Simulation summary

crystal & space group & method & remark & energy of mixing ΔE_mix (reference states: Au₅SnAs₂ and Pd₅SnAs₂, both in space group Immm) [meV/atom] \\
\hline
PdAu4SnAs2 & Immm & rev-vdW-DF2 & doubtful: it includes the strain energy of another functional's geometry & -6.917 \\